| Formula | Case | Theory | Remark | Result |
|---|---|---|---|---|
| Al–P oxidation by Br2(aq) in AlP modeled as the Al(OH)2(H2O)-PH2 cluster | 3 additional explicit water molecules, 1 M etchant, stepwise oxidation | ωB97M-V/SMD//B3LYP-D4 | this method missed its lab check; rough, as its top isn't a saddle; the metal has fewer neighbors than in many solids, so may react far more easily than its film; the metal may hold too few waters; ωB97M-V's barriers on metals are below measured ones | effective activation Gibbs energy at 25 °C (maximum rise above the lowest preceding minimum, reactants included) 4.3 kJ mol⁻¹; base-10 logarithm of the per-bond Eyring rate in s⁻¹ at 25 °C and an etchant concentration of 1 mol L⁻¹ 12.0 |
| the aqueous oxidation of the In-As bond of In(OH)2(H2O)-AsH2 (a cluster model of InAs) by H2O2 | 6 further explicit waters, etchant at 1 mol/L, multistep oxidation | LC-ωPBE-D3(BJ)/SMD//B3LYP-D4 | this method missed its lab check; the metal has fewer neighbors than in many solids, so may react far more easily than its film; the metal may hold too few waters; ωB97M-V's barriers on metals are below measured ones | effective activation Gibbs energy at 25 °C (maximum rise above the lowest preceding minimum, reactants included) 153.9 kJ mol⁻¹; base-10 logarithm of the per-bond Eyring rate in s⁻¹ at 25 °C and an etchant concentration of 1 mol L⁻¹ -14.2 |
| attack of aqueous F⁻, accompanied by NH4⁺, on SiCN (modeled by the Si(CH3)(NH2)2-NHSiH3 cluster) with rupture of the Si–N bond | 3 extra explicit H2O, [preassociated etchant] = 1 M, associative alternative to the lowest-energy path found | ωB97M-V/C-PCM//B3LYP-D4 | this method missed its lab check; ωB97M-V's Si-N barriers are far below those from measured etch rates | effective activation Gibbs energy at 25 °C (maximum rise above the lowest preceding minimum, reactants included) 78.5 kJ mol⁻¹ |
| aqueous cleavage of the In-O bond of [In(OH)3-OSi(OH)3]⁻ (a cluster model of a silicate of In) by H2O2 (keeping its O-O bond) | 3 additional explicit water molecules, 1 M etchant, pathway in which the metal first binds the incoming group | PBE0-D3(BJ)/SMD//B3LYP-D4 | this method missed its lab check; the metal has fewer neighbors than in many solids, so may react far more easily than its film; the metal may hold too few waters; ωB97M-V's barriers on metals are below measured ones; forms with a further bridge, which can be much lower, were left out | effective activation Gibbs energy at 25 °C (maximum rise above the lowest preceding minimum, reactants included) 31.2 kJ mol⁻¹; base-10 logarithm of the per-bond Eyring rate in s⁻¹ at 25 °C and an etchant concentration of 1 mol L⁻¹ 7.3 |